Calculated properties

Crystal & Space group & Case & Method & Remark & Result \\
\hline
Cu & Fm-3m & Al on Cu's site & DFT (r2SCAN) & the same calculation in PBEsol missed its lab check & elastic dipole P, with P$_{ij}$ = P δ$_{ij}$ (positive for expansion of the host) 2.7 eV \\
alpha-Ta & - & substitutional Mg & DFT (r2SCAN) & the same calculation in PBEsol missed its lab check & elastic dipole P, with P$_{ij}$ = P δ$_{ij}$ (positive for expansion of the host) 2.0 eV \\
3C-SiC & F-43m & Cl on C's site, in its lowest form at each charge & DD-r2SCAN & not checked against measurements & triply degenerate eigenvalue of the elastic dipole tensor (q = +2, E$_F$ = E$_v$, > 0 for dilatation of the crystal) 15.5 eV \\
diamond cubic Si & Fd$\bar{3}$m, #227 & Zn in an interstitial position, in the lowest-lying minimum on its diffusion path & DFT (PBEsol) & the same calculation in r2SCAN missed its lab check & triply degenerate eigenvalue of the elastic dipole tensor (q = +2, E$_F$ = E$_v$, > 0 for dilatation of the crystal) 6.2 eV \\
rock-salt TiN & - & Si on the N site & DFT (r2SCAN) & not checked against measurements & elastic dipole P, with P$_{ij}$ = P δ$_{ij}$ (positive for expansion of the host) 23.0 eV \\
cubic Co & Fm$\bar{3}$m, #225 & substitutional Ir & DFT (PBEsol) & the same calculation in RPBE missed its lab check & elastic dipole P, with P$_{ij}$ = P δ$_{ij}$ (positive for expansion of the host) 7.4 eV \\
zinc-blende SiGe & - & Ga in an interstitial position, alloy with ordered site occupancies, in the most stable geometry found along its diffusion pathway & DFT (PBEsol) & not checked against measurements & triply degenerate eigenvalue of the elastic dipole tensor (q = +1, E$_F$ = E$_v$, > 0 for dilatation of the crystal) 8.9 eV \\
alpha-Al & - & substitutional Hf & RPBE & the same calculation in PBEsol missed its lab check & elastic dipole P, with P$_{ij}$ = P δ$_{ij}$ (positive for expansion of the host) 3.2 eV \\
B2 RuAl & - & Ta on the Ru site & DFT (r2SCAN) & not checked against measurements & elastic dipole P, with P$_{ij}$ = P δ$_{ij}$ (positive for expansion of the host) 9.9 eV \\
fcc Ni & - & substitutional Mo & RPBE & this method missed its lab check & elastic dipole P, with P$_{ij}$ = P δ$_{ij}$ (positive for expansion of the host) 4.8 eV \\
β-NiAl & - & Sb on the Ni site & DFT (PBEsol) & not checked against measurements & elastic dipole P, with P$_{ij}$ = P δ$_{ij}$ (positive for expansion of the host) 17.3 eV \\
CaF2-type CoSi$_2$ & - & Fe on the Co site & DFT (PBEsol) & not checked against measurements & elastic dipole P, with P$_{ij}$ = P δ$_{ij}$ (positive for expansion of the host) 0.8 eV \\
L12 Al$_3$Sc & - & Fe on the Sc site & DFT (r2SCAN) & not checked against measurements & elastic dipole P, with P$_{ij}$ = P δ$_{ij}$ (positive for expansion of the host) -5.2 eV \\
face-centered cubic Rh & - & substitutional W & DFT (r2SCAN) & the same calculation in PBEsol missed its lab check & elastic dipole P, with P$_{ij}$ = P δ$_{ij}$ (positive for expansion of the host) 3.3 eV \\
3C-Ag & - & substitutional Si & DFT (PBEsol) & this method missed its lab check & elastic dipole P, with P$_{ij}$ = P δ$_{ij}$ (positive for expansion of the host) -1.4 eV \\
B1 TaC & - & In on the Ta site & RPBE & not checked against measurements & elastic dipole P, with P$_{ij}$ = P δ$_{ij}$ (positive for expansion of the host) 8.8 eV \\
Au & Fm-3m & Zn on Au's site & DFT (PBEsol) & this method missed its lab check & elastic dipole P, with P$_{ij}$ = P δ$_{ij}$ (positive for expansion of the host) -3.0 eV \\
cubic Mo & Im$\bar{3}$m, #229 & substitutional Ag & DFT (r2SCAN) & the same calculation in PBEsol missed its lab check & elastic dipole P, with P$_{ij}$ = P δ$_{ij}$ (positive for expansion of the host) 2.0 eV \\
ZB GaAs & - & N on the As site, minimum-energy configuration at every charge state & DD-r2SCAN & - & principal value of the isotropic elastic dipole tensor, P, for q = 0 (positive = expansive) -13.7 eV \\